PET-OMAD-S+D3(BJ) (machine-learned potential) predicts that monoclinic Zr2Sn2S5Se3 in Pm, monoclinic (remark: without LO-TO splitting) has a highest Γ-point phonon frequency of 325 cm^-1.
r2SCAN meta-GGA predicts that the (110) surface of fluorite-type PtAl2 in Fm-3m (12.6 Å film) (remark: doubtful: it includes the strain energy of another functional's geometry) has a surface energy of 1.44 J m-2.
SevenNet-l3i5 (machine-learned potential) predicts that rhombohedral LiNbS3 in R-3, rhombohedral has a frequency of the lowest Γ-point optical mode (negative values denote imaginary frequencies) of 75.95 cm^-1.
GGA-PBEsol predicts that the (100) surface of D023 ZrAl3 in I4/mmm (10.0 Å film) has a WF of 4.34 eV. Experiment gives ZrAl3 (phase not stated) a work function of 3.31 eV (1400 K, approximate).